Computed values

| crystal | symmetry | system | theory | E<sub>vac</sub> − E<sub>VBM</sub> [eV] |
|---|---|---|---|---|
| monoclinic InGa<sub>2</sub>AlO<sub>6</sub>(100) surface | C2/m | - | DFT-PBEsol | 6.7 |
| orthorhombic SrCaSiO<sub>4</sub> (calcium strontium orthosilicate) | Pnma | (001)-oriented surface | DFT-r2SCAN | 4.7 |
| RbScTe2 | P63/mmc | (10-12) surface | r²SCAN+rVV10 | 4.6 |
| orthorhombic SrV<sub>2</sub>O<sub>5</sub>(101) surface | Pmmn | - | DFT-r2SCAN | 3.9 |
| orthorhombic Na<sub>2</sub>CdSe<sub>2</sub>(010) surface | Ibam | - | r²SCAN+rVV10 | 5.1 |
| RuSc4Cl6 | Pbam | (110) face | r²SCAN+rVV10 | 4.2 |
| Na2GaAlTe4 | I-42m | (110) surface | r²SCAN+rVV10 | 4.0 |
| cubic Y<sub>2</sub>W<sub>3</sub>O<sub>12</sub> (yttrium tungstate) | P2<sub>1</sub>3 | (201)-oriented surface | DFT-r2SCAN | 7.7 |